DFT results

Within r²SCAN+rVV10//rev-vdW-DF2, NH3 adsorbed on Ru(10-11) (remark: the same calculation in rev-vdW-DF2 missed its lab check) is found to have an E_ads (negative if bound) of -1.32 eV.

A C atom (bonded to 2 H, O and C) of intact adsorbed EtOH on bare amorphous InGaZnO4 (coverage 0.86 per nm²) was studied in r²SCAN on r²SCAN+rVV10 geometries (remark: one small patch, and a learned potential made the glass), where its C Bader charge (ground state) equals 0.47 e, its C Bader charge (core-hole state, incl. hole charge) equals -0.60 e and its Bader electrons gained by the adsorbate upon core-hole creation (overestimates the charge transfer) equals 0.14.

the second intermediate in the aqueous cleavage of the Ge-Ge bond of GeHF2-GeH3 (a cluster model of germanium) by F⁻ (3 further explicit waters, etchant at 1 mol/L, associative path; at this point: adduct) was studied in ωB97M-V/SMD//B3LYP-D4, where its Wiberg bond index of the Ge–Ge bond to the leaving group equals 0.86, its IAO charge on the central Ge atom equals 1.21 e, its IAO charge q(Ge) of the leaving atom equals 0.15 e and its Wiberg bond index (WBI) for the new Ge-O bond equals 0.29.

The reaction Hf(NMe2)4 → C8H23HfN4* + H* (by C-H scission; Hf(NMe2)4 = tetrakis(dimethylamido)hafnium) at a full inhibitor layer of 2,2,6,6-tetramethyl-3,5-heptanedione (enol) (bound by Hthd → C11H19O2* + ½ H2; 1.3 per nm²) on bare W(110) (1.48 nm² cell) was studied in rev-vdW-DF2//r²SCAN+rVV10 (remark: not checked against measurements), where its ETS relative to the separated reactants equals 0.35 eV, its surface reaction barrier starting from the adsorbed state equals 1.06 eV and its shift of the transition-state energy by the inhibitor, inhibited less uninhibited surface, each at its best site equals 3.39 eV.

Within rev-vdW-DF2//r²SCAN+rVV10, Sn(NMe2)4 adsorbed on bare α-quartz SiO2(0001), closed by siloxane bridges (coverage 0.70 per nm², intact) (remark: not checked against measurements) is found to have an adsorption energy E_ads (negative = exothermic) of -0.60 eV.

Within HSE06 on r²SCAN geometries, vacancy-assisted Ni migration in TiN (space group Fm3̄m, #225) (on N's site, paired with a vacancy of N) (remark: not checked against measurements; a hybrid on so coarse a k-mesh is unreliable in a metal; activation energies built on it missed their lab check) is found to have an activation energy for migration in three dimensions of 2.63 eV.

Within r²SCAN, a pair made of N substituting for C and H at an interstitial site in 4H-SiC (space group P6₃mc, #186) (on the quasi-cubic site of C, net spin 0 μB at charge +2 and 1 μB at charge +1) (remark: it has rearranged away from the named sites; one charge is never the lowest (negative U); the pair isn't bound at some charges; this method missed its lab check) is found to have a double donor level (+/2+) above Ev of 1.48 eV and a double donor level (+/2+) below Ec of 1.13 eV.

An F atom (in F4Hf; bonded to Hf; one of 3 alike) of reacted HfF4 (turned into ClF4Hf (with Cl from the slab, on Si)) on Si(100)-(2×1), with one Cl on each dimer atom (coverage 0.85 per nm²) was studied in HSE06 ΔSCF on r²SCAN+rVV10 geometries (remark: not checked against measurements; other products may be lower), where its F 1s core-level shift (CLS) from the line of F bound to Hf in gas-phase HfF₄ equals -2.36 eV.

Within r²SCAN+rVV10, an unsupported 8-cation-layer (011) slab cleaved from ferroelectric o-HfO₂ (Pca21) (polar axis c, with 3 NH3 taken up on each face per 37 Å² cell) (remark: not checked against measurements) is found to have an average Bader charge of O_3c on the P+ surface of -1.31 e, an average cation–OH bond length for 1-fold coordinated OH on the positive polar surface of 2.04 Å and a ⟨q_Bader⟩ for OH coordinated by 1 cation on the positive polar face of -0.71 e.

Within GGA-PBEsol, Al₅Mo in the amorphous state (melt-quenched) (remark: a learned potential made the glass) is found to have a total DOS per atom at the Fermi energy of 0.40 states/(eV atom) and an energy above the R-3c crystal of 0.193 eV/atom.